Task: estimate the r2SCAN-D4//PBE0-D3(BJ) result for the gas-phase reaction SiMe3(NSi2H6) → SiMe3 + NSi2H6 (NSi2H6: disilylamido) (remark: not checked against measurements).
Answer: BDE at 298 K 449.6 kJ mol⁻¹